DFT results

chalcopyrite magnesium silicon phosphide / r2SCAN+rVV10 / mass per unit volume: 2.29 g/cm³ / energy relative to competing phases: -78 meV/atom / cohesive energy (E_coh): 3.95 eV atom⁻¹ [measured: density 2.3 g/cm³ (chalcopyrite, 298 K, X-ray)]
Hf2GeN2I4 (space group Pm) / r2SCAN+D4 / mass per unit volume: 6.30 g/cm³ / energy relative to competing phases: 56 meV/atom
NaSrNi2N2 (space group P4/mmm) / r2SCAN / mass per unit volume: 4.37 g/cm³ / energy relative to competing phases: 48 meV/atom / cohesive energy (E_coh): 3.97 eV atom⁻¹ / Fermi-level density of states: 0.35 per eV per atom
Ni2Y3 (space group C2/m, monoclinic) / r2SCAN / mass per unit volume: 5.62 g/cm³ / energy relative to competing phases: 5 meV/atom / cohesive energy (E_coh): 4.63 eV atom⁻¹ / Fermi-level density of states: 0.80 per eV per atom [measured: Ni2Y3 (P41212): density 5.52 g/cm³ (X-ray density, X-ray diffraction)]